Computed values

According to HSE06, an O vacancy plus added NH near the interface between amorphous Al2O3 and the amorphous InGaZn4O7 beneath it (d_int = 0.2 Å (in a-Al2O3, from interface #1)) (remark: one site in one model; a metastable level; the passivant doesn't stay bonded at the defect; this method missed its lab check) has a -1/-2 trap level above the valence band edge of amorphous InGaZn4O7 of 2.08 eV.